Calculated properties

Compound  Symmetry  Theory  Remark  Heat of formation [eV atom⁻¹]
CuNi  Cmmm  DFT (PBE)  doubtful: it includes the strain energy of another functional's geometry  0.09
CdPbTe2  Pmn2_1  DFT (PBEsol)  doubtful: it includes the strain energy of another functional's geometry  -0.20
ordered Cs0.5Rb0.5GeBr3  Pm  DFT (LDA)  -  -1.34
Ti2MoSe6  C2/m  DFT (LDA)  doubtful: it includes the strain energy of another functional's geometry  -0.91